* the gas-phase dissociative ionization e⁻ + MoSF3 → MoSF2 + F⁺ + 2 e⁻: CCSD(T)//ωB97X-D3(BJ) (remark: not checked against measurements; some of this molecule's thresholds have a large triples correction) thermochemical threshold at 0 K 21.91 eV
* bare TiO₂-terminated tetragonal SrTiO₃(001), etch step *TiF2 + HF(g) → *TiF2-F + H (on 1 O) (HF splitting its H-F bond; once the site has reacted with 2 HF), lateral cell area of 1.21 nm²: RPBE//r²SCAN+rVV10 (remark: not checked against measurements; other bonds change too; the product isn't quite the equation's; the reference surface relaxed to a lower form) energy of reaction, separated reactants to product -1.38 eV